DFT results

r2SCAN run on α-PbO2-type GeO2 [Pbcn] finished: net magnetic moment = 0.00 μB per atom